Simulation summary

crystal	case	functional	remark	Huang Rhys factor (charge +2, from the geometry of charge +3)
α-gallium mononitride	As replacing N complexed with a N self-interstitial, net magnetization 0 μB (q = +3), 1 μB (q = +2)	HSE06	it has rearranged away from the named sites; one charge is never the lowest (negative U); one vibration describes it poorly; from an extrapolated curve; such values missed their lab check	100